transition-state theory on ωB97M-V//r2SCAN+rVV10 predicts that the reaction OH* + HCOOH → O2CH* + H2O on amorphous HfO<sub>2</sub> with 6.7 OH/nm² (A = 1.19 nm², P = 10 Pa) (remark: r2SCAN+rVV10 missed its lab check on sticking probabilities; an upper limit; no saddle was found; one patch of a glass that a learned potential made) has a log10 of the reactive sticking coefficient at 250 °C of 0.0.
RPBE on rescaled PBEsol geometries gives a free-standing 0.2 nm thick (110) film of Al1 Co1 (space group #221) (number of atomic layers N = 1) (remark: not checked against measurements) an energy ΔE above the bulk crystalline phase (T = 0 K) of 1.296 eV atom⁻¹ and an excess energy normalized by the nominal surface area at 0 K of 1.78 J/m2.
DFT-r2SCAN predicts that nitrogen-site selenium (Se<sub>N</sub>) in wurtzite AlN (lowest-energy configuration for each charge state) (remark: not checked against measurements) has a (+/0) CTL above the VBM of 4.55 eV, a pressure coefficient of the (+1/0) charge transition level with respect to the valence band edge of 14 meV/GPa and a linear pressure coefficient of E<sub>CBM</sub> − ε(+1/0) of 28 meV/GPa.
HSE06 (relaxed in HSE06) predicts that amorphous indium gallium zinc oxide (In:Ga:Zn = 3:1:1 in atomic ratio) with interstitial chlorine (site average, E<sub>F</sub> at the conduction-band edge, referenced to ½Cl<sub>2</sub>) (remark: a learned potential made the glass; not checked against measurements) has an E<sub>form</sub>, charge state -1 of -0.48 eV.